{"formula": "rhombohedral Co1 Mo3 Ti4", "sg": "R-3m", "case": "(02-21) face", "xc": "r2SCAN", "specific surface energy [J m-2]": 2.5}
{"formula": "tetragonal Ca1 Cl2 Cs2 H2", "sg": "I4/mmm", "xc": "r2SCAN+rVV10", "net spin moment [μB per atom]": 0.0}